tetragonal AgAl$_4$Ni$_3$ in #123
functional: HSE06
calculated energy gap: 0.00 eV

VS in Pnma, (010) surface, 7.9 Å film
functional: HISS
calculated energy gap: 0.00 eV